Hg4Cd2SeTe5 [Cm, No. 8] was studied in DFT-PBEsol, where its volume equals 33.5 Å³ per atom.
Within DFT-PBEsol, La3Pd2O7 [I4/mmm, No. 139] is found to have a formation energy of -2.19 eV per atom.
La2Co2O5 [Pbam, No. 55] was studied in DFT (r2SCAN), where its volume equals 12.2 Å³ per atom.
Within DFT (r2SCAN), VTiTaSi3 [Imm2] is found to have a volume of 16.0 Å³ per atom.
Within DFT-PBEsol, Ni2SnSb [Amm2] is found to have a formation energy of -0.22 eV per atom.
Pt4Ni3PdAu4In4 [I4mm] was studied in hybrid DFT (HSE06), where its formation energy equals -0.24 eV per atom.
Within PBEsol+DMFT, K2MoOCl5 [I4mm, No. 107] is found to have a theoretical band gap of 0.89 eV.
Within hybrid DFT (HSE06), Sc2CuGaO5 [P3m1] (remark: doubtful: it includes the strain energy of another functional's geometry) is found to have a formation energy of -2.42 eV per atom.
Po3AsP [P2/c] (+1.5% biaxial strain in the (100) plane) was studied in HSE06+D3(BJ), where its theoretical band gap equals 0.00 eV.
Within EAM (force field), CoPt2Pd2 [I4/mmm, No. 139] is found to have a shear modulus (Hill average) of 62.28 GPa, a Young's modulus (Hill average) of 172.0 GPa, an elastic constant C11 of 354.1 GPa, an elastic constant C12 of 176.2 GPa, an elastic constant C13 of 213.5 GPa and an elastic constant C33 of 261.2 GPa.
Sc3Ni4Zn2 [C2/m, No. 12] was studied in r2SCAN+rVV10, where its volume equals 14.5 Å³ per atom.
Within PET-OMAD-S+D3(BJ) (machine-learned potential), Sr3V2O8 [C2, No. 5] (biaxially strained by +1.6% in the (001) plane) is found to have an energy relative to the unstrained cell of 2.867 meV/atom and a mean in-plane stress, positive in tension of 2.065 GPa.
Within r2SCAN0, β-Y2Si2O7 [C2/m] (at 3 GPa) is found to have a theoretical band gap of 7.73 eV.
Ag4Sn2BiSb [F222, No. 22] was studied in HSE12s, where its density of states within about 0.2 eV of the Fermi level equals 0.409 states/eV per atom.
Within DFT (r2SCAN), MgAuSb [F-43m, No. 216] is found to have a lowest optical phonon at the zone centre (negative if imaginary) of 119.5 cm⁻¹.
Cs4TaV3N8 [P-4m2, No. 115] was studied in DFT (r2SCAN), where its theoretical smallest direct gap equals 1.029 eV.
Within DFT (LDA), ordered Al0.5Ga0.5Te [Cm, No. 8] (biaxially strained by -1.5% in the (001) plane) is found to have a hole mass (harmonic mean over directions) of 0.295 m_e.
Within vdW-DF2, NaBaCoH6 [F-43m] (+1.12% shear strain between [110] and [001]) is found to have an energy relative to the unstrained cell of 0.064 meV/atom and a shear stress of 0.122 GPa.
WRu8 [I4/mmm, No. 139] (strained +4.5% in shear between [001] and [110]) was studied in PET-OMAD-S (machine-learned potential), where its energy relative to the unstrained cell equals 18.61 meV/atom and its shear stress equals 9.760 GPa.
Within HSE06+D3, C2N2 [Pbca, No. 61] (at 2 GPa) is found to have a volume of 14.5 Å³ per atom.
C2N2S3 [Pnma, No. 62] was studied in rVV10, where its shear modulus (Hill average) equals 6.84 GPa, its Young's modulus (Hill average) equals 17.65 GPa and its Poisson's ratio (Hill average) equals 0.290.
YbMn2Pb2 [I4/mmm] was studied in MACE-MPA-0 (machine-learned potential) (remark: not the ground state), where its elastic constant C44 equals 20.24 GPa and its Poisson's ratio (Hill average) equals 0.412.
Within SevenNet-0 (machine-learned potential), MgTaCo4Ga2 [P4/mmm, No. 123] (under uniaxial strain of +0.75% in the [110] direction) is found to have a volume of 12.8 Å³ per atom.
Within PET-MAD-S 1.6 (machine-learned potential), Ag3ZrF7 [R3m, No. 160] is found to have a lowest optical phonon at the zone centre (negative if imaginary) of 53.32 cm⁻¹.